Calculated properties

[MACE-MPA-0 (machine-learned potential)] Mo14NbCu in Cmmm, at a pressure of 8 GPa: mean atomic volume = 15.3 Å³ per atom